Simulation summary

Task: estimate the optB88-vdW//rev-vdW-DF2 result for OOH adsorbed on Ru(0001) precovered with 2.9 CH2CHCH2 per nm² (1.02 nm² cell) (remark: the same calculation in rev-vdW-DF2 missed its lab check on clean surfaces; an adsorbed state may be short-lived; a bond is so stretched that an adsorbate may be little more than its pieces; includes a transfer of charge that depends on the cell, and is probably overstated).
Answer: E_ads − E_ads(clean surface), positive if weaker 0.33 eV

Q: What does optB88-vdW//rev-vdW-DF2 give for MoO2I2 adsorbed on Mo(321) precovered with 5.4 Si per nm² (1.11 nm² cell) (remark: the same calculation in rev-vdW-DF2 missed its lab check on clean surfaces; it may split as it lands; the clean surface was searched harder than the layer)?
A: The E_ads − E_ads(clean surface), positive if weaker is 2.47 eV.

Q: What does rev-vdW-DF2 give for Ir(C2H4)2Cp adsorbed on Ir(111) precovered with 1.9 (Cp) per nm² (simulation cell of 1.61 nm² in the surface plane) (remark: this method missed its lab check on clean surfaces; the layer has a lower arrangement that the search missed; it binds differently on the clean surface)?
A: The E_ads − E_ads(clean surface), positive if weaker is 0.07 eV.

Task: estimate the r2SCAN+rVV10//rev-vdW-DF2 result for Rh(CO)2 adsorbed on the Rh(111) surface precovered with 9.9 × 10^14 O atoms/cm² (simulation cell of 1.01 nm² in the surface plane) (remark: the same calculation in rev-vdW-DF2 missed its lab check on clean surfaces; a ligand is bound by another atom than usual; the search may have missed a lower arrangement of the layer; the slab's lower magnetic state isn't used).
Answer: E_ads − E_ads(clean surface), positive if weaker 1.15 eV